compound, case, functional, remark, nearest N neighbour distance from the P solute [Å], nearest Si neighbour distance from the P solute [Å], Bader charge on the P solute atom [e], V_Voronoi of the P solute [Å3]
P substituting for Mo at the coincidence interface of tetragonal MoSi2(110) with N-terminated WC-type TaN(0001), "most stable site, one solute atom per 0.71 nm², matched at 4:9 surface cells, rotated by 0.1°, TaN strained by 2.8% and 2.5%", r2SCAN meta-GGA, "an idealized interface, with no sites tried inside the TaN", 1.66, 2.27, -0.04, 13.4